Calculated properties

1. ordered Hf0.5Zr0.5O2 in Pc, Mn at an interstitial site (Mn(i)), chemically ordered alloy, most stable configuration on the diffusion path: PBEsol (remark: a rival form or path lies close; the supercell may bias an open shell's anisotropy; not checked against measurements) P_min (q = +3, E_F at VBM), lowest principal value of the elastic dipole tensor P_ij (P > 0 for expansion) 11.4 eV, intermediate principal component of the defect elastic dipole in charge state +3, Fermi energy at the valence-band maximum, positive for a defect that expands the host 12.6 eV, largest eigenvalue of the defect force-dipole tensor at charge +3, with the Fermi level at the valence band edge (positive when the defect expands the lattice) 28.4 eV
2. α-cristobalite SiO2(101) with 4.9 single silanols per nm², C atom (in C8H8O2Ru; bonded to O and Ru; one of 2 alike) of the adsorbed product of the step Ru(chd)(CO)3 → Ru(chd)(CO)2* + CO (chd = 1,3-cyclohexadiene), coverage 0.61 per nm²: r2SCAN ΔSCF on r2SCAN+rVV10 geometries (remark: not checked against measurements; the product may have lower forms) core-level C 1s binding-energy shift (relative to C bonded to O and Ru in gaseous Ru(chd)(CO)3) -1.00 eV, initial-state part of the C 1s shift (relative to C bonded to O and Ru in gaseous Ru(chd)(CO)3) -0.23 eV, final-state (screening) part of the C 1s shift (relative to C bonded to O and Ru in gaseous Ru(chd)(CO)3) -0.77 eV
3. the gas-phase dissociation GeCl(OMe)⁻ → GeCl + OCH3⁻: ωB97M-V//ωB97X-D3(BJ) (remark: not checked against measurements) E_diss at 0 K 3.17 eV
4. substitutional N_O defect at the (010) 180° domain wall of Pca2_1 Hf0.5Zr0.5O2, with the tetragonal pattern kept and the polar layers in register, cations ordered in planes that alternate along c, at +1% biaxial strain across the polar axis, charge -1, defect at (0.25, 0.75, 0.25) of the non-polar parent's cell, 3-fold O site, one defect per 53 Å² of wall: r2SCAN+rVV10 (remark: not checked against measurements; uncorrected for its images' field, which can attract the wall) absolute difference in defect energy between the two domains 0.021 eV
5. Mo(C6H6)2 adsorbed on Si(100)-(2×1), with one H on each dimer atom, coverage 0.85 per nm², intact: r2SCAN+rVV10 (remark: the gap nearly closes, so it's sensitive to the cell and method) nearest nonbonded approach of adsorbate Mo to surface H 3.44 Å, largest adsorption-induced change in Mo-C bond length 0.010 Å
6. aqueous [NbO(C2O4)(OH)2(H2O)]⁻ ion, distorted octahedral, singlet, ligand bound by 2 carboxyl O; ligand, in any protonation state: oxalate: B3LYP-D4/C-PCM with no outer waters O–H bond length for the most positively charged H 0.971 Å, zero-point energy (ZPE) 207.5 kJ/mol, CN_Nb 6
7. reaction of the F⁻ ion with SiH(SiH3)2-H (a cluster model of Si) in water that breaks the Si-H bond, associative pathway, 2 additional explicit waters, etchant concentration 1 mol/L: ωB97M-V/SMD//B3LYP-D4 (remark: this method missed its lab check) gas-phase electronic energy component of the Gibbs free energy of activation at 25 °C 9.2 kJ/mol, contribution of implicit solvation to the free energy of activation at 25 °C 51.6 kJ/mol, ZPE correction to the activation free energy at 25 °C 1.2 kJ/mol, thermal correction to ΔH‡ at 25 °C (ZPE not included) 0.2 kJ/mol, entropic component of the activation free energy (−TΔS, 25 °C) 47.5 kJ/mol
8. one Re atom on free-standing monolayer 1H-MoS2 with a vacancy of one Mo and all its six S neighbours: HSE06+rVV10 on r2SCAN+rVV10 geometries (remark: the same calculation in r2SCAN+rVV10 missed its lab check; includes a lasting relaxation of the sheet; the empty opening is metastable; a second code binds it more weakly; a lower state that displaces an atom of the sheet isn't counted) binding energy at the most stable site, relative to the free atom (positive = bound) 7.29 eV
9. HF/WC(0001) (W-terminated, clean), molecular adsorption, coverage 1.14 nm⁻²: r2SCAN+rVV10 surface deformation energy 0.02 eV, ΔE_def of the adsorbate 0.05 eV, interaction energy of adsorbate and substrate frozen in their adsorbed geometries -0.51 eV, dispersion component of the adsorption energy from the nonlocal correlation functional -0.11 eV, change in zero-point vibrational energy on adsorption 0.02 eV, highest adsorbate harmonic frequency 3159 1/cm
10. Ge(100)-(2×1):H,OH (one of each per dimer, OH at the same end of every dimer in a row), band of the bend of OH bonded to Ge (the higher in wavenumber of 2 such; 2 modes per cell) at the reacting site after the step O-H* + SiMe3(NMe2) → O-SiMe3* + HNMe2, simulation cell of 1.3 nm²: PBEsol (remark: not checked against measurements; the product may have lower forms) IR intensity per cell from the dynamic dipole normal to the surface 68 km/mol
11. MgCl2(10-14), reaction Mg* + 2 Cl* + 2 iPrOH(g) → Mg vacancy + Mg(OiPr)2(g) + 2 HCl(g) at a top Mg atom (originally bonded to 5 Cl), 1.56 nm² cell: rev-vdW-DF2//r2SCAN+rVV10 (remark: r2SCAN+rVV10 missed its lab check on which materials etch) energy change of the overall reaction per etched atom 4.67 eV
12. gaseous Hf(SiH3)4⁻, doublet, anion of: tetrakis(silyl)hafnium: ωB97X-D3(BJ) zero-point vibrational energy 2.528 eV
13. aqueous [ZnCl2(OH)(H2O)]⁻, tetrahedral, singlet: ωB97M-V/SMD//B3LYP-D4 with no outer waters Wiberg index W_Zn–Cl 0.24, Wiberg index W_Zn–OH 0.22, Wiberg bond index (WBI) of the Zn–water bond 0.09
14. seventh transition state in the aqueous cleavage of the Si-N bond of Si(NHSiH3)2F-NHSiH3 (a cluster model of silicon nitride) by water (helped by H3PO4), 3 further explicit waters, etchant at 1 mol/L, associative path; at this point: H transfer: ωB97M-V/SMD//B3LYP-D4 Si–N(leaving group) Wiberg bond index 0.43, charge of the central Si in Knizia's intrinsic atomic orbital scheme 1.80 e, leaving-nitrogen IAO charge -0.94 e
15. AlBr/W(110): RPBE//rev-vdW-DF2 (remark: the same calculation in rev-vdW-DF2 missed its lab check on binding energies) harmonic Gibbs free energy of adsorption at 10 Pa and 200 °C -1.33 eV, harmonic Gibbs free energy of adsorption at 10 Pa and 300 °C -1.09 eV, harmonic Gibbs free energy of adsorption at 10 Pa and 400 °C -0.85 eV
16. the reaction PtCl(CO)2* → PtCl(CO)* + CO* on Si-terminated PtSi(011) (axes b < a < c): r2SCAN+rVV10//rev-vdW-DF2 (remark: this method puts whole depositions too far uphill; a bond is so stretched that an adsorbate may be little more than its pieces) energy change of the surface reaction, each species adsorbed on its own -0.54 eV
17. Ca and Sn co-doped wurtzite GaN (8.33% and 8.33% of cation sites, respectively), fully relaxed, single Ga40Ca4Sn4N48 SQS, single domain: r2SCAN (remark: not checked against measurements) piezoelectric stress constant e33 0.96 C m⁻², piezoelectric stress constant e31 -0.44 C m⁻², piezoelectric stress constant e15 -0.33 C m⁻², effective piezoelectric stress coefficient e31,f of a clamped film -0.74 C m⁻²
18. GaN in F-43m, (111) ESF: r2SCAN (remark: not checked against measurements) planar fault energy -54.4 mJ/m², unrelaxed fault energy -54.0 mJ/m²
19. Cu(PH3) → Cu + PH3 (gas phase): ωB97M-V//ωB97X-D3(BJ) (remark: not checked against measurements) BDE at 0 K 0.42 eV
20. monoclinic ZrO2, Cu-for-Zr substitution (CuZr), charge -2, spin 1/2, about C1 symmetry, nucleus: O with 1 Cu at 2.10 Å and 3 Zr at 2.14 to 2.26 Å, 2.1 Å from the atom with the most spin: r2SCAN on HSE06 geometries (remark: in a test radical the isotropic part was over 25% off the all-electron value) a_iso(¹⁷O) -46.5 MHz, ¹⁷O anisotropic hfi parameter (A∥ − a)/2 -14.3 MHz
21. gas-phase dissociative ionization e⁻ + AuMe → Au + CH3⁺ + 2 e⁻: ωB97M-V//ωB97X-D3(BJ) (remark: not checked against measurements) thermochemical threshold at 0 K 12.24 eV
22. ordered Ge0.25Si0.75 in P-4m2, C-for-Si substitution (CSi), ordered alloy, Wyckoff position 1c with 4 Si neighbors at an average distance of 2.36 Å, chemical potentials of the pure elements: r2SCAN with HSE06 band edges (remark: not checked against measurements) ΔH_f (E_F = E_VBM + E_g/2) 1.62 eV, lowest-formation-energy charge state at midgap 0.00 e
23. two-atom system of uncharged Cd and Te in free space, lowest electronic state found, relative to the separated-atom limit: scalar-relativistic PBE0 (remark: not checked against measurements) pair interaction energy at an interatomic distance of 2.4 Å -0.610 eV, pair interaction energy at an interatomic distance of 2.6 Å -0.712 eV
24. two-atom system of uncharged Cs and Lu in free space, for the lowest-energy unrestricted determinant found: scalar-relativistic r2SCAN number of excess majority-spin electrons at a distance of 2.4 Å 2, number of excess majority-spin electrons at a distance of 2.6 Å 2, number of excess majority-spin electrons at a distance of 2.8 Å 2, number of excess majority-spin electrons at a distance of 3 Å 2, number of excess majority-spin electrons at a distance of 3.25 Å 2
25. alpha-Ga2O3, Si-for-Ga substitution (SiGa), at the chemical-potential limit giving the lowest formation energy, Δμ(Si) = -2.39 eV, Δμ(Ga) = -0.17 eV (elemental references): r2SCAN with HSE06 band edges + a hydrogenic model with r2SCAN's band mass (remark: not checked against measurements) formation energy E_f of the defect with charge 0 for a Fermi level at the top of the valence band 2.01 eV
26. fluorinated α-Al2O3(1-102), with 8.2 terminal F and 8.2 bridging F per nm², surface Al atom (bonded to 5 O and F; 3.2 Å below the surface's top heavy atom; one of 10 alike): r2SCAN+rVV10 (remark: the surface is metastable, as it has a lower form) minimum bond distance r_min(Al–O) 1.83 Å, longest Al–O bond length 2.00 Å, bond distance R(Al–F) 1.94 Å
27. two-atom system of uncharged Cr and Lu in free space, for the lowest-energy unrestricted determinant found: scalar-relativistic Hartree-Fock (remark: unlike r2SCAN's) number of excess majority-spin electrons at a distance of 1.3 Å 3, number of excess majority-spin electrons at a distance of 1.4 Å 3, number of excess majority-spin electrons at a distance of 1.6 Å 5, number of excess majority-spin electrons at a distance of 1.8 Å 5, number of excess majority-spin electrons at a distance of 2 Å 5, number of excess majority-spin electrons at a distance of 2.2 Å 7
28. rutile-structured TiO2 with Ti-site co-substitution of 1 Ga and 1 Ta per 8-f.u. supercell, single-domain Cm phase, lowest-energy configuration sampled, clamped at its stress-free lattice, 0 K, parent rutile axes ordered a ≤ b: PBEsol (remark: the same calculation in r2SCAN+rVV10 missed its lab check; the cell is polar, so this may be a frozen ferroelectric's response; undoped rutile TiO2 comes out much too soft) lowest principal static k-value 114, second-largest principal static dielectric constant 169, largest principal zero-frequency dielectric constant 181
29. wurtzite Ga0.75Sc0.25N with 8.33% B on the cation sublattice, fully relaxed, single Ga32Sc12B4N48 SQS, single domain: r2SCAN+rVV10 frozen-ion piezoelectric constant e33 -0.86 C m⁻², e33, ionic part 2.43 C m⁻², clamped-ion elastic constant C33 409 GPa
30. gas-phase dissociative ionization e⁻ + n-C3F7I → n-C3F7 + I⁺ + 2 e⁻, parent molecule: heptafluoro-1-iodopropane: PBE0-D3(BJ)//ωB97X-D3(BJ) thermochemical threshold at 0 K 12.46 eV
31. aqueous cleavage of the B-N bond of B(OH)2-NHBH2 (a cluster model of boron nitride) by H3PO4, associative pathway, 3 additional explicit waters, etchant concentration 1 mol/L: ωB97M-V/C-PCM//B3LYP-D4 (remark: this method missed its lab check) relative Gibbs energy of intermediate 3 (adduct, 25 °C, separated reactants = 0) 51.9 kJ/mol, G(TS4) − G(separated reactants) for B–N cleavage with H transfer at 25 °C 86.5 kJ/mol, Gibbs free energy of the product complex relative to the separated reactants at 25 °C 2.0 kJ/mol
32. two-atom system of uncharged Cu and Cd in free space, lowest electronic state found, relative to the separated-atom limit: scalar-relativistic r2SCAN (remark: not checked against measurements) pair interaction energy at an interatomic distance of 1.3 Å 39.83 eV, pair interaction energy at an interatomic distance of 1.4 Å 25.02 eV, pair interaction energy at an interatomic distance of 1.5 Å 15.58 eV, pair interaction energy at an interatomic distance of 1.6 Å 9.525 eV, pair interaction energy at an interatomic distance of 1.8 Å 3.106 eV, pair interaction energy at an interatomic distance of 2 Å 0.483 eV